VCo2Si3 (R3m), Ir substituting for Co (next to 5 Si and 3 V), 1 in 8
functional: r²SCAN
near-Fermi-level density of states (DOS, window half-width ≈ 0.4 eV): 0.468 states/eV per atom

MoTaHf2Si2 (Pmc2_1), point defect Ta_i×, 24-atom host supercell
functional: MS-B86bl
near-Fermi-level density of states (DOS, window half-width ≈ 0.4 eV): 0.364 states/eV per atom